Simulation summary

With DFT-PBEsol, we obtain for Os2CuAu2Al3 [P4/mmm] a density of 13.54 g/cm³ and a states at Fermi level of 0.42 per eV per atom.
With r²SCAN+rVV10, averaged at 300 K, we obtain for Cs2Sn2O3 [I213, #199] a mean hole mass of 0.37 mₑ.
Calculations on rhombohedral CsGeCl3 with G₀W₀@r²SCAN yield a least direct gap by G0W0 from r2SCAN of 3.38 eV and an excess of the least direct gap over the band gap by G0W0 from r2SCAN of 0.00 eV.
Calculations on BiSn2Te2 [I4/mmm, #139] (anion: Te) with DFT (r2SCAN) yield an energy of hydrolysis to H2Te of 0.73 eV per H₂O.